DFT results

Ca4NiO5 (space group Immm)
functional: r²SCAN+U
formation energy from the elements: -2.81 eV/atom

Li3Nd2LuSe2S4 (space group P-3m1)
functional: DFT-r2SCAN
formation energy from the elements: -2.00 eV/atom